Sc5FeGe2 (Cmcm) by PBEsol → mean atomic volume 18.8 Å³/atom
Tl2BaCu2Se5 (P2221) by HSEsol → calculated band gap 0.44 eV
V3BrCl5 (Cm) by r2SCAN → theoretical density 3.47 g/cc, energy above the convex hull of competing phases 34 meV atom⁻¹, atomization energy per atom 4.04 eV per atom
cesium gallium oxide (CsGaO₂) (Fd-3m) by HSE06 → net spin moment 0.00 μB/atom